First-principles data

At the r2SCAN+rVV10 level, orthorhombic Li₂BeI₄ [Pnma] shows a bulk elastic modulus of 19 GPa.
At the r²SCAN level, CuAl2-type Ta₂Ni [I4/mcm] shows a bulk elastic modulus of 232 GPa.